Within DFT-PBE, the neutral point defect V_In (3-fold site) in monoclinic Cu₅In₃O₄ (P2) (24-site supercell) (remark: doubtful) is found to have an electronic DOS in a window of about ±0.4 eV centered on the Fermi energy of 0.200 states/eV per atom.